Calculated properties

Q: What does PBEsol+D3 give for H2ZnF4 (C2/m) (remark: doubtful: it includes the strain energy of another functional's geometry)?
A: The E_f is -1.86 eV per atom.

Q: What does GGA-PBEsol give for AgAuSi4P4 (P2/c)?
A: The calculated bandgap energy is 0.00 eV.

Q: What does PET-OMat-S (machine-learned potential) give for Au9MnTa2 (P4/mmm)?
A: The polycrystalline shear modulus in the Voigt-Reuss-Hill approximation is 14.98 GPa, the isotropic Young's modulus in the Voigt–Reuss–Hill (VRH) scheme is 43.30 GPa, the second-order elastic constant C11 is 142.0 GPa, the second-order elastic constant C12 is 130.4 GPa, the second-order elastic constant C13 is 120.2 GPa and the second-order elastic constant C33 is 150.2 GPa.

Q: What does AM05+SOC give for MnNi6In (P4/mmm)?
A: The average DOS within approximately ±0.2 eV of the Fermi level is 1.059 states/eV per atom, the maximum local spin moment is 3.030 μB and the maximum magnitude of the site-projected orbital moment is 0.018 μB.